Simulation summary

Ga2Al5P4Bi3 (space group #160); PET-OMat-S (machine-learned potential); lowest optical phonon at the zone centre (negative if imaginary): 25.08 cm⁻¹
Al2TaC3 (space group P-3m1); r2SCAN; lowest optical phonon at the zone centre (negative if imaginary): 26.71 cm⁻¹
Co4N (space group #221); PBEsol; lowest optical phonon at the zone centre (negative if imaginary): 107.2 cm⁻¹
BaCuIn5 (space group P4/mmm); PBEsol; lowest optical phonon at the zone centre (negative if imaginary): 33.18 cm⁻¹
Rh2Co3Ni (space group #12), ε_[001] = +2%, uniaxial; r2SCAN; lowest optical phonon at the zone centre (negative if imaginary): 114.0 cm⁻¹
ZrCoNiZn (space group #216), ε_[111] = -0.5%, uniaxial; r2SCAN; lowest optical phonon at the zone centre (negative if imaginary): 163.6 cm⁻¹
SrMoF6 (space group #149); BEEF-vdW; lowest optical phonon at the zone centre (negative if imaginary): 55.77 cm⁻¹
In6Al2N5As3 (space group #8); PBEsol; lowest optical phonon at the zone centre (negative if imaginary): 40.59 cm⁻¹
In5P4As (space group #119); GFN1-xTB (tight binding); lowest optical phonon at the zone centre (negative if imaginary): 32.61 cm⁻¹
K3Sc3Se2STe3 (space group Cm), +0.8% uniaxial strain along [100]; PBEsol; lowest optical phonon at the zone centre (negative if imaginary): 79.66 cm⁻¹
SnSi4Ge2C (space group Pm), +2% biaxial strain in the (001) plane; PBEsol; lowest optical phonon at the zone centre (negative if imaginary): 55.16 cm⁻¹
Ge8SiC (space group Imm2), -3.6% biaxial strain in the (001) plane; PET-OMAD-S (machine-learned potential); lowest optical phonon at the zone centre (negative if imaginary): 52.90 cm⁻¹
Si5CGe4 (space group #119); GFN1-xTB (tight binding); lowest optical phonon at the zone centre (negative if imaginary): 68.85 cm⁻¹
Lu2ZrN3 (space group #164); PBEsol; lowest optical phonon at the zone centre (negative if imaginary): 106.7 cm⁻¹; resistivity from phonons at 300 K (in the basal plane): 15.10 μΩ cm; resistivity from phonons at 300 K (along c): 27.31 μΩ cm; electron-phonon coupling constant λ: 0.371; electrons' mean free path at 300 K: 10.02 nm
Na2TlPSe4 (space group I-42m); PBEsol; lowest optical phonon at the zone centre (negative if imaginary): 12.83 cm⁻¹; mean electronic relative permittivity: 6.269; long-wavelength refractive index (mean over directions): 2.504; birefringence (extraordinary less ordinary index): 0.241
YTi2Fe3 (space group #123); r2SCAN; lowest optical phonon at the zone centre (negative if imaginary): 97.92 cm⁻¹